DFT results

Formula & Symmetry & System & Functional & Remark & Theoretical band gap [eV] \\
\hline
CaLiSb & Pnma, No. 62 & (001) surface, 16.4 Å film & HSE12 & - & 1.34 \\
CoIn8 & P-62m & - & HSE06 hybrid DFT & - & 0.00 \\
Ta₄N₅ & I4/m, No. 87 & - & MS1 & - & 0.00 \\
Cu₂AgMg & I4̄m2, No. 119 & (100) surface, 5.8 Å film & HSE06 hybrid DFT & - & 0.00 \\
PdMnO₄ & C2/m, No. 12 & 2D form, 2 layers & HISS & not the ground state & 3.67 \\
Sn₂Ag₃Ni₃ & R3̄m, No. 166 & (112̄0) surface, 6.5 Å film & HSE06 hybrid DFT & - & 0.00 \\
Mo₂Ta₂C₃ & C2/m, No. 12 & (010) surface, 4.6 Å film & HSE06 hybrid DFT & - & 0.00 \\
Ni₅Ir₄ & I4/mmm, No. 139 & (110) surface, 5.5 Å film & DFT (PBEsol) & - & 0.00 \\